DFT results

anisotropic Eliashberg theory in r2SCAN gives Ba2Ni5Si4 (C2/m, #12) a superconducting temperature by anisotropic Eliashberg theory in r2SCAN of 1.6 K. anisotropic Eliashberg theory in r2SCAN gives ordered Hf0.5Zr0.5Ru (Fm-3m, #225) a superconducting temperature by anisotropic Eliashberg theory in r2SCAN of 0.0 K. anisotropic Eliashberg theory in r2SCAN predicts that Zr2CO (C2/c, #15) has a superconducting temperature by anisotropic Eliashberg theory in r2SCAN of 2.9 K. anisotropic Eliashberg theory in r2SCAN gives Zr6AgIn (Pm-3, #200) a superconducting temperature by anisotropic Eliashberg theory in r2SCAN of 1.8 K. anisotropic Eliashberg theory in r2SCAN gives IrCuAl2 (Cmme, #67) a superconducting temperature by anisotropic Eliashberg theory in r2SCAN of 0.0 K. anisotropic Eliashberg theory in r2SCAN predicts that CaHfPt2 (P4/mmm) has a superconducting temperature by anisotropic Eliashberg theory in r2SCAN of 0.1 K. anisotropic Eliashberg theory in r2SCAN gives perovskite LaPdO3 a superconducting temperature by anisotropic Eliashberg theory in r2SCAN of 9.7 K. anisotropic Eliashberg theory in r2SCAN predicts that Ti2ZnGe3 (Amm2, #38) has a superconducting temperature by anisotropic Eliashberg theory in r2SCAN of 0.5 K.